{"compound": "gaseous RuMe2⁺", "system": "quartet, cation of: dimethylruthenium", "method": "PBE0-D3(BJ)//ωB97X-D3(BJ)", "remark": "the doublet is spin-contaminated, so the true gap may differ much", "change in electronic energy from quartet to doublet [eV]": 0.52}
{"compound": "gaseous MoCpF⁺", "system": "quartet, cation of: (cyclopentadienyl)fluoromolybdenum", "method": "ωB97M-V//ωB97X-D3(BJ)", "remark": "the doublet is spin-contaminated, so the true gap may differ much", "change in electronic energy from quartet to doublet [eV]": 0.21}
{"compound": "gaseous NiFCl⁺", "system": "quartet, cation of: chlorofluoronickel", "method": "B2GP-PLYP-D3(BJ)//ωB97X-D3(BJ)", "remark": "the doublet is spin-contaminated, so the true gap may differ much; a ground state's spin is unsure", "change in electronic energy from quartet to doublet [eV]": 0.05}
{"compound": "gaseous MnO2Cl⁻", "system": "quartet, anion of: chlorodioxomanganese", "method": "ωB97M-V//ωB97X-D3(BJ)", "remark": "a ground state's spin is unsure", "change in electronic energy from quartet to doublet [eV]": 0.27}